Calculated properties

octalithium stannate (Li8SnO6) (P63cm) by LDA → B_0 82 GPa
SrCaCr2F10 (I4/mmm) by PBE+U → maximum spin magnetic moment on a single atom 2.930 μB